DFT results

| Formula | Symmetry | Functional | Theoretical bandgap energy [eV] |
|---|---|---|---|
| Pd48GeP15 | Cm, no. 8 | r2SCAN | 0.00 |